formula & symmetry & case & theory & remark & me* [m₀] \\
\hline
Mg2Cd2SeTe3 & Pm & - & HSE06 & - & 0.16 \\
CaBiO2I & Cmcm & - & TM & - & 0.60 \\
InAt3 & C2/m & - & r2SCAN+SOC & doubtful & 0.14 \\
LiTlZnSe2 & C2/m & - & PBEsol & - & 0.26 \\
LaLu3Al4O12 & Im-3m & - & HISS & - & 0.45 \\
RaCa2As2 & P-3m1 & - & MVS & - & 0.57 \\
PbO & Pnma & - & LAK & doubtful & 0.31 \\
CsRbK2PdPtTe4 & P1 & - & r²SCAN & doubtful & 0.55 \\
Ga3AlSeTe5 & Cm & - & PBEsol & - & 0.15 \\
Ba3SrBi4O10 & Pmc21 & - & PBEsol & - & 0.56 \\
Ca2HgI4 & R-3m & free-standing 2D crystal, layer number N = 1 & r²SCAN & - & 0.62 \\
Cd2MgZnO4 & P1 & - & mBJ & - & 0.35 \\